| Compound | Space group | Case | Method | Result |
|---|---|---|---|---|
| As1 S3 Tl3 | R3m | temperature: 600, bands: hse06, carriers: electrons, doping: 19 | strained cells' levels (r2SCAN, without spin-orbit coupling) | deformation potential Ξ of the conduction band 2.0 eV |
| WSCl2 | C2/m | - | r2SCAN+U+rVV10 | magnetic moment 0.00 μB per atom |
| Li2TiSe3 (lithium titanium selenide) | C2/m | (10-1)-oriented surface | r2SCAN+rVV10 | surface energy 0.46 J m⁻² |
| Ni3Si2 (nickel silicide) | P2_1/m | - | DFT-r2SCAN | magnetic moment 0.00 μB per atom |